Computed values

When a defect pair of a zirconium-for-hafnium substitution and a vacant oxygen site in HfO2 in Pca21 (charge +1, spin 1/2, on the O site with 3 Hf at a mean 2.10 Å, about C1 symmetry, nucleus: Hf with 6 O at 2.03 to 2.18 Å, 3.88 Å from the atom with the most spin) is calculated with HSE06 (remark: the electron may be partly the host's own; the isotropic part lacks core polarization), the isotropic ¹⁷⁷Hf hyperfine coupling a is 95.5 MHz and the axial ¹⁷⁷Hf hyperfine coupling b (A∥ = a + 2b) is 7.76 MHz.